Simulation summary

cyclo[C(CH₃)(SiH₃)CHCHCHCH] on ZrSi₂(021), Si-terminated, axes c < a < b by rev-vdW-DF2 -> r(C–Si) within the adsorbate 1.96 Å, largest Si-H bond length inside the adsorbate 1.66 Å